DFT results

formula	symmetry	system	functional	remark	top zone-centre optical mode [cm-1]
Sr$_{3}$Zn$_{3}$BiAs$_{2}$H$_{3}$	R3, rhombohedral	at 2.5 gigapascals	PBEsol	without LO-TO splitting	1258
LaAg$_{2}$Al$_{2}$	I4/mmm, tetragonal	+0.75% (110) biaxial strain	PBEsol	without LO-TO splitting	336
Ti$_{2}$ZnGa$_{5}$	Cmmm, orthorhombic	-	PBEsol	without LO-TO splitting	274
CuAlCOCl$_{4}$	P$\bar{1}$, triclinic	-	rVV10	without LO-TO splitting	2078
BeZnS$_{2}$	Pmn2$_{1}$, orthorhombic	-	HSE06	without LO-TO splitting	590
Ba$_{3}$SrZn$_{2}$S$_{6}$	Cm, monoclinic	-	PBEsol	without LO-TO splitting	296
Sn7C	Pm	-	r2SCAN	without LO-TO splitting	523
RuCu$_{4}$	R$\bar{3}$m, rhombohedral	-	r2SCAN	without LO-TO splitting	254
K$_{2}$LiYI$_{6}$	Fm$\bar{3}$m, cubic	-	WC	without LO-TO splitting	247
GeSi$_{5}$C$_{5}$Sn	P3m1, trigonal	at 10 gigapascals	GFN1-xTB (tight binding)	without LO-TO splitting	894
LaPdZn$_{2}$	R3m, rhombohedral	-	PBEsol	without LO-TO splitting	204
In2B3N5	I-4m2	at 2 GPa	HSE06	without LO-TO splitting	1079
CsNbS$_{2}$	P$\bar{6}$m2, hexagonal	-	MACE-MPA-0+D3(BJ) (machine-learned potential)	without LO-TO splitting	375
CdZn$_{3}$O$_{4}$	P$\bar{4}$m2, tetragonal	under uniaxial strain of +1% in the [001] direction, other dimensions fixed	PBEsol	without LO-TO splitting	517
β-SeO$_{2}$	-	-1.6% (001) biaxial strain	r²SCAN+D3(BJ)	without LO-TO splitting	930
Hf$_{2}$RhAu$_{3}$	P4mm, tetragonal	-1% strain applied along the [110] axis	r2SCAN	without LO-TO splitting	168
AgCuCdSnSeS$_{3}$	P1, triclinic	+3% (010) biaxial strain	PBEsol	without LO-TO splitting	300
Ba2Rh	P-3m1	-	r2SCAN	without LO-TO splitting	102
Ga$_{2}$AlIn$_{2}$As$_{5}$	R3m, rhombohedral	cell parameters taken from Ga$_{2}$AlIn$_{2}$Sb$_{5}$	PET-OMat-S (machine-learned potential)	without LO-TO splitting	274
Li2GeSe2Te	Imm2	-	PBEsol	without LO-TO splitting	368
NiZrO$_{3}$	R$\bar{3}$, rhombohedral	+1.5% (10$\bar{1}$0) biaxial strain	r2SCAN	without LO-TO splitting	653
Al$_{2}$InGaNSb$_{3}$	Amm2, orthorhombic	-	PBEsol	without LO-TO splitting	882
PbHg4SeTe4	R3m	on the lattice of CdHg4SeTe4	PET-OMAD-S (machine-learned potential)	without LO-TO splitting	156
MgSnO$_{3}$	P2$_{1}$/m, monoclinic	-	r2SCAN	without LO-TO splitting	725
Ce$_{2}$O$_{2}$S	P$\bar{3}$m1, trigonal	cell parameters taken from Sm$_{2}$O$_{2}$S	MACE-MPA-0 (machine-learned potential)	without LO-TO splitting	341
NaNbTe2	P-6m2, hexagonal	-	PBEsol	without LO-TO splitting	266
orthorhombic RuB$_{2}$	-	-	HISS	without LO-TO splitting	878
NbPtIn	F-43m	-	PET-OMat-S (machine-learned potential)	without LO-TO splitting	179
SrCuAsF	P4/nmm, tetragonal	-	HSEsol	without LO-TO splitting	293
Ba$_{2}$ZnO$_{2}$Cl$_{2}$	C2/m, monoclinic	-	r2SCAN	without LO-TO splitting	713
Ba$_{2}$Zn$_{4}$Al$_{2}$SiGe	Amm2, orthorhombic	-	r2SCAN	without LO-TO splitting	324
CsPdBr$_{3}$	C2/m, monoclinic	-	SevenNet-0 (machine-learned potential)	doubtful: it relaxed to a cell whose proportions differ from the given one's by over 8%; without LO-TO splitting	235